Compound	Symmetry	Case	Method	Remark	Zero-phonon line for electron capture in charge state 0 [eV]	Franck–Condon shift for electron capture at charge 0 [eV]	Mean phonon energy of the q → q − 1 electron-capture transition with q = 0 [meV]	Lower bound on the Huang–Rhys factor S for electron capture in charge state 0	Configuration-coordinate crossing-point barrier for electron capture by the 0 charge state [eV]	PL band maximum ħω_max for radiative capture of a CBM electron in charge state 0 [eV]
Si₂CN₄ (silicon carbodiimide nitride)	Aea2	interstitial tantalum	DD-RSH-CAM	a lower state may be missing; a charge may not be stable; this method missed its lab check on levels	3.68	1.38	79	17.4	0.95	2.29